Compound, Space group, Case, Functional, Remark, Result
monoclinic InTaN2O, "C2/m, no. 12", under 3 GPa, PBEsol, -, hole effective mass (harmonic mean over directions) 0.374 m_e
Rb2AuMnCl6, P-3m1, on the lattice of Cs2AuMnCl6, PBE, -, magnetic moment 0.40 μ_B/atom
B6N5As, Cm, -, SCAN, -, calculated band gap Eg 0.80 eV
monoclinic In3AlN4, "Cm, no. 8", "+1.5% equibiaxial strain in (001), other strain components zero", PET-OMAD-S (machine-learned potential), -, total energy per atom referenced to zero strain 6.345 meV/atom; avg. in-plane stress (+ = tension) 4.632 GPa
SnBiSbSe4, -, 2D sheet, PBEsol, -, average nearest-neighbor distance 2.870 Å; geometric thickness (center to center of the outermost atoms) 10.39 Å; a-axis lattice constant 4.091 Å; average distance from the Se site to its first coordination shell 2.932 Å
rhombohedral Hg2PH, "R3m, no. 160", -, optB88-vdW, -, electronic density of states near the Fermi level (within about 0.2 eV) 0.326 states/eV per atom; average electron speed at the Fermi level 5.047 10⁵ m/s
rhombohedral CoMnO3, "R-3, no. 148", biaxially strained by -0.8% in the (0001) plane, MACE-MPA-0 (machine-learned potential), not the ground state, volume per atom 10.3 Å³/atom
spinel CdAl2O4, Fd-3m, -, MACE-MPA-0 (machine-learned potential), -, volume per atom 10.8 Å³/atom
orthorhombic Pb3ZrTi2O9, "Cmmm, no. 65", under 5 GPa, HSE06, -, calculated band gap Eg 3.24 eV
monoclinic Ta3NbTi2C6, "Pm, no. 6", -, SevenNet-l3i5 (machine-learned potential), -, volume per atom 10.9 Å³/atom
Pb3GeSSe2Te, -, "2D sheet, uniaxial strain of -0.75% parallel to the shortest primitive vector", PBE, doubtful, maximum first-shell Pb–neighbour separation r_max 3.197 Å
orthorhombic CuO2, "Cmcm, no. 63", -, r2SCAN+rVV10, -, electronic density of states near the Fermi level (within about 0.2 eV) 0.652 states/eV per atom